{"formula": "Zr3NbMoMnGe3", "sg": "Immm, orthorhombic", "case": "(001) surface plane", "xc": "r2SCAN meta-GGA", "γ_surf [J m-2]": 1.67}
{"formula": "RuPdAs6", "sg": "Pn-3, cubic", "xc": "r2SCAN+rVV10", "mass density [g/cm^3]": 7.05, "decomposition energy (negative if stable) [meV/atom]": -24, "cohesive energy Ec [eV per atom]": 4.02, "D(EF) [per eV per atom]": 0.02}
{"formula": "InBrCl2", "sg": "P42/mnm, tetragonal", "xc": "r2SCAN+rVV10", "mass density [g/cm^3]": 4.19, "decomposition energy (negative if stable) [meV/atom]": 46, "cohesive energy Ec [eV per atom]": 2.93}
{"formula": "Pb3Ta2S4", "sg": "R-3m, rhombohedral", "case": "(0001) surface plane", "xc": "vdW-DF3-opt2", "work function Φ [eV]": 3.32}
{"formula": "Pt9Al", "sg": "P-62m", "xc": "r2SCAN meta-GGA", "shear modulus μ [GPa]": 60, "tensile modulus [GPa]": 168}
{"formula": "Ca5Cu2Ga2As4S2", "sg": "R-3m", "xc": "HSE06 hybrid DFT", "computed band gap [eV]": 0.49}
{"formula": "Tl4TiO4", "sg": "I-4", "xc": "DD-r2SCANH with spin-orbit coupling", "computed band gap [eV]": 3.22}
{"formula": "Nb7N9", "sg": "P3121, trigonal", "xc": "r2SCAN meta-GGA", "mass density [g/cm^3]": 7.05, "decomposition energy (negative if stable) [meV/atom]": 14, "cohesive energy Ec [eV per atom]": 6.73}